Calculated properties

Within HSE06 with spin–orbit coupling, tetragonal Ag3AsSe4 (I-42m) is found to have a undoped Seebeck coefficient (a, 300 K) of -743 μV/K, a undoped Seebeck coefficient (a, 600 K) of -348 μV/K, a undoped Seebeck coefficient (a, 900 K) of -224 μV/K, a undoped Seebeck coefficient (c, 300 K) of -692 μV/K, a undoped Seebeck coefficient (c, 600 K) of -328 μV/K and a undoped Seebeck coefficient (c, 900 K) of -198 μV/K. Within HSE06 with spin–orbit coupling, orthorhombic CuNa2P (Cmcm) is found to have a undoped Seebeck coefficient (a, 600 K) of 127 μV/K, a undoped Seebeck coefficient (a, 900 K) of -52 μV/K, a undoped Seebeck coefficient (b, 600 K) of -426 μV/K, a undoped Seebeck coefficient (b, 900 K) of -385 μV/K, a undoped Seebeck coefficient (c, 600 K) of -780 μV/K and a undoped Seebeck coefficient (c, 900 K) of -528 μV/K. rhombohedral Sb2TeSe2 (R3m) was studied in r2SCAN with spin–orbit coupling (remark: The undoped crystal's own electrons and holes change the coefficient by 10 μV/K or more up to 10¹⁹ per cm³ at 600 K and up to 10²⁰ at 900 K, and the second set's often at heavier doping and lower temperature too. Those values hang on the gap, and on giving electrons and holes the same relaxation time. r2SCAN usually makes a gap too narrow. HSE06 gives these bands a gap of 0.32 eV), where its undoped Seebeck coefficient (300 K) equals -17 μV/K. Within r2SCAN with spin–orbit coupling, orthorhombic La3AsS6 (Cmc21) is found to have a undoped Seebeck coefficient (a, 900 K) of -378 μV/K, a undoped Seebeck coefficient (b, 900 K) of -351 μV/K and a undoped Seebeck coefficient (c, 900 K) of 661 μV/K. Within r2SCAN with spin–orbit coupling, Ca2MgSb2 (Cmc21) (remark: The undoped crystal's own electrons and holes change the coefficient by 10 μV/K or more up to 10¹⁸ per cm³ at 900 K, and the second set's often at heavier doping and lower temperature too. Those values hang on the gap, and on giving electrons and holes the same relaxation time. r2SCAN usually makes a gap too narrow. HSE06 gives these bands a gap of 0.85 eV) is found to have a undoped Seebeck coefficient (a, 300 K) of -969 μV/K and a undoped Seebeck coefficient (c, 300 K) of 802 μV/K. monoclinic Nb8Cu2O21 (C2/m) was studied in r2SCAN with spin–orbit coupling (remark: The undoped crystal's own electrons and holes change the coefficient by 10 μV/K or more up to 10¹⁸ per cm³ at 600 K and up to 10¹⁹ at 900 K, and the second set's often at heavier doping and lower temperature too. Those values, of which some even have their sign reversed, hang on the gap, and on giving electrons and holes the same relaxation time. r2SCAN usually makes a gap too narrow. HSE06 gives these bands a gap of 2.09 eV; The holes are so heavy that they may hop rather than move in bands, which the calculation assumes), where its undoped Seebeck coefficient (second, 900 K) equals -21 μV/K and its undoped Seebeck coefficient (third, 600 K) equals -43 μV/K. Within r2SCAN with spin–orbit coupling, HfGeTe (P4/nmm) (remark: The undoped crystal's own electrons and holes change the coefficient by 10 μV/K or more up to 10²¹ per cm³ at 300 K, up to 10²¹ at 600 K and up to 10²¹ at 900 K, and the second set's often at heavier doping and lower temperature too. Those values, of which some even have their sign reversed, hang on the overlap, and on giving electrons and holes the same relaxation time. r2SCAN can close a real gap. HSE06 gives these bands no gap) is found to have a undoped Seebeck coefficient (300 K) of -3 μV/K. Within r2SCAN with spin–orbit coupling, Ga2S3 (Cm) is found to have a undoped Seebeck coefficient (best conducting, 900 K) of -402 μV/K, a undoped Seebeck coefficient (second, 900 K) of -1109 μV/K and a undoped Seebeck coefficient (third, 900 K) of -1031 μV/K. Within HSE06 with spin–orbit coupling, trigonal In2Zn3S6 (P3m1) is found to have a undoped Seebeck coefficient (c, 600 K) of -707 μV/K and a undoped Seebeck coefficient (c, 900 K) of -489 μV/K. Within HSE06 with spin–orbit coupling, Zr2TlC (P63/mmc) is found to have a undoped Seebeck coefficient (300 K) of 7 μV/K. Within HSE06 with spin–orbit coupling, cubic perovskite YbCsF3 (Pm-3m) (remark: The holes are so heavy that they may hop rather than move in bands, which the calculation assumes) is found to have a undoped Seebeck coefficient (900 K) of -602 μV/K. Within r2SCAN with spin–orbit coupling, orthorhombic CuYCaTe2Se (Cmcm) (remark: The undoped crystal's own electrons and holes change the coefficient by 10 μV/K or more up to 10¹⁹ per cm³ at 900 K, and the second set's often at heavier doping and lower temperature too. Those values hang on the gap, and on giving electrons and holes the same relaxation time. r2SCAN usually makes a gap too narrow. HSE06 gives these bands a gap of 1.01 eV) is found to have a undoped Seebeck coefficient (a, 300 K) of -198 μV/K and a undoped Seebeck coefficient (b, 300 K) of 168 μV/K. Within r2SCAN with spin–orbit coupling, La2AgCuO2S2 (P-4m2) is found to have a undoped Seebeck coefficient (a, 900 K) of -486 μV/K and a undoped Seebeck coefficient (c, 900 K) of -887 μV/K. Within r2SCAN with spin–orbit coupling, monoclinic Cu2Te2Se5 (C2/m) (remark: The undoped crystal's own electrons and holes change the coefficient by 10 μV/K or more up to 10²¹ per cm³ at 300 K, up to 10²¹ at 600 K and up to 10²¹ at 900 K, and the second set's often at heavier doping and lower temperature too. Those values hang on the overlap, and on giving electrons and holes the same relaxation time. r2SCAN can close a real gap) is found to have a undoped Seebeck coefficient (600 K) of 13 μV/K. Within r2SCAN with spin–orbit coupling, rhombohedral Bi2Sb2S3 (R-3m) (remark: The undoped crystal's own electrons and holes change the coefficient by 10 μV/K or more up to 10¹⁸ per cm³ at 300 K, up to 10²⁰ at 600 K and up to 10²⁰ at 900 K, and the second set's often at heavier doping and lower temperature too. Those values, of which some even have their sign reversed, hang on the gap, and on giving electrons and holes the same relaxation time. r2SCAN usually makes a gap too narrow. HSE06 gives these bands a gap of 0.20 eV) is found to have a undoped Seebeck coefficient (c, 300 K) of 1 μV/K. Within r2SCAN with spin–orbit coupling, MgPdTeO6 (P-31c) is found to have a undoped Seebeck coefficient (900 K) of 317 μV/K.